- Li1 P1 Sr1 (P-6m2, #187): GAM (remark: doubtful) static permittivity 27.5
- In2 S1 Sn1 Te2 (P3m1, #156), lattice parameters set to In2GeSTe2 values: HSE06 density of states within about 0.2 eV of the Fermi level 0.248 states/eV per atom
- Ag1 S3 Sc1 Sr1 (Cmcm, #63): r²SCAN energy of formation -1.74 eV per atom
- Ba2SrNa (F-43m): HSE06 computed band gap 0.00 eV
- Bi3 Br4 Sb1 Te4 (Cm, #8): MACE-MPA-0+D3(BJ) (machine-learned potential) energy of formation -0.59 eV per atom
- TaMn4Ru (F-43m), -1% biaxial strain in the (111) plane: HSE06 density of states within about 0.2 eV of the Fermi level 0.469 states/eV per atom, energy relative to the unstrained cell 3.949 meV/atom, mean in-plane stress, positive in tension -5.301 GPa
- barium hydride nitride (P-3m1, #164): rVV10 energy of formation -0.65 eV per atom
- Al1 As1 Ga2 P2 (P-3m1, #164), lattice parameters set to In2AlP2As values: PBEsol density of states within about 0.2 eV of the Fermi level 0.498 states/eV per atom, Drude plasma energy (mean over directions) 5.813 eV, Drude plasma energy (in the basal plane) 5.763 eV, Drude plasma energy (along c) 5.912 eV, resistivity times mean free path, ρλ (mean over directions) 11.70 10⁻¹⁶ Ω m², resistivity times mean free path, ρλ (in the basal plane) 11.85 10⁻¹⁶ Ω m²
- H2 S3 Se1 Y2 (Pm, #6): MACE-MPA-0+D3(BJ) (machine-learned potential) bulk modulus 29 GPa
- Hf2 In2 N1 (R-3m, #166), lattice parameters set to Ti2In2N values: PBEsol density of states within about 0.2 eV of the Fermi level 0.372 states/eV per atom, Drude plasma energy (mean over directions) 4.799 eV, Drude plasma energy (in the basal plane) 5.238 eV, Drude plasma energy (along c) 3.769 eV, resistivity times mean free path, ρλ (mean over directions) 14.37 10⁻¹⁶ Ω m², resistivity times mean free path, ρλ (in the basal plane) 13.20 10⁻¹⁶ Ω m²
- Cr1 Mo2 Ta3 (P4/mmm, #123), lattice parameters set to Ta3WMo2 values: LDA density of states within about 0.2 eV of the Fermi level 0.793 states/eV per atom
- Co1 Ga1 Ge1 Ru1 (F-43m, #216): OFR2 density of states within about 0.2 eV of the Fermi level 0.449 states/eV per atom, mean Fermi velocity 2.945 10⁵ m/s
- S1 Te1 W1 (R3m, #160), (0001) in-plane biaxial strain of -1%: r2SCAN+D3(BJ) lowest optical phonon at the zone centre (negative if imaginary) 20.86 cm⁻¹
- In6N2P3As (P3m1): r²SCAN volume 22.5 Å³ per atom
- MgSe2 (C2/m): PBEsol (remark: doubtful: it relaxed to a cell whose proportions differ from the given one's by over 8%) density of states within about 0.4 eV of the Fermi level 0.161 states/eV per atom
- Pd3 S3 Se2 Te1 (Cm, #8): HSE06+D3(BJ) computed band gap 0.00 eV